Simulation summary

r2SCAN gives hexagonal Er₃NiGaS₇ [No. 173] (at 300 K) a lattice thermal conductivity of 1.7 W/(m K), an isotopically pure lattice thermal conductivity of 1.7 W/(m K), a lattice thermal conductivity in 100 nm grains of 1.2 W/(m K), a lattice thermal diffusivity of 0.88 mm²/s, an isochoric heat capacity of 1.91 MJ/(m³ K) and a heat capacity weighted anharmonic linewidth percent of frequency of 2.2.

r2SCAN and r2SCAN+rVV10 predicts that orthorhombic Zn(NH₃)CO₃ [No. 33] has an electronic permittivity of 2.45, an ionic permittivity of 2.32, a refractive index of 1.57, a birefringence of 0.088, a reflectance below the gap of 0.049 and an electronic polarisability of 7.09 Å³ per formula unit.

r2SCAN+rVV10 gives RhTe6Br3 [R-3c] an isochoric specific heat at 298 K of 0.218 J/(g K).

r2SCAN predicts that tetragonal Tb₂Pd₂In [No. 127] has a superconducting gap without 4f moments of 0.028 meV, a London penetration depth without 4f moments of 62 nm, a coherence length without 4f moments of 2700 nm, a Sommerfeld coefficient with phonon enhancement of 8.1 mJ/(K² mol of formula units), a states of both spins at Fermi level of 0.49 per eV per atom and a plasma energy of 3.8 eV.